Computed values

Calculations on a surface O atom (bonded to H and 2 Al, and to Ni of the adsorbate; donating 2 H bonds to O; level with the adsorbate-free surface's top heavy atom; one of 2 alike) beside the adsorbed product of the step O-H* + NiCp2 → O-Ni(C5H5)* + CpH on hydroxylated α-Al2O3(0001), with 15.3 bridging OH per nm² (coverage 0.73 per nm²) with r2SCAN on r2SCAN+rVV10 geometries (remark: the product may have lower forms) yield a Bader charge of O (ground state) of -1.48 e, a Bader charge of O (with the core hole, counting its charge) of -0.93 e and a range of the initial-state O 1s shifts over the like atoms (highest less lowest) of 0.22 eV.
Calculations on an Ag$_{\mathrm{Zr}}$ center in monoclinic ZrO$_2$ [P2$_1$/c] (charge -3, atom: O with 2 Zr at 1.95 to 2.05 Å and 1 Ag at 2.26 Å, 2.3 Å from the defect) with DFT (r2SCAN) yield a Bader charge of O (ground state) of -1.23 e and a change in the Bader charge of O (from the perfect crystal) of 0.07 e.
With DFT (r2SCAN), we obtain for N on O's site next to Sr on Hf's site in monoclinic HfO2 [P21/c] (charge +3, on the O site with 3 Hf at 2.04 to 2.14 Å) a Bader charge of O (one atom 4.6 Å from the defect's centre) of -1.33 e and a Bader charge of O (one atom 5.5 Å from the defect's centre) of -1.32 e.
Calculations on the Al$_{\mathrm{Ga}}$-Ge$_{\mathrm{Ga}}$ associate in beta-Ga$_2$O$_3$ (charge +1, on the Ga site with 6 O at 1.94 to 2.07 Å and the Ga site with 4 O at 1.84 to 1.87 Å, atom: O with 1 Ge at 1.77 Å, 1 Al at 1.96 Å and 1 Ga at 2.03 Å, 1.8 Å from the defect) with DFT (r2SCAN) yield a Bader charge of O (ground state) of -1.37 e and a change in the Bader charge of O (from the perfect crystal) of -0.07 e.
With DFT (r2SCAN), we obtain for interstitial Ir in α-quartz SiO2 [P3221] (charge +3, atom: O with 2 Si at 1.71 to 1.72 Å and 1 Ir at 2.14 Å, 2.1 Å from the defect) a Bader charge of O (ground state) of -1.45 e and a change in the Bader charge of O (from the perfect crystal) of 0.17 e.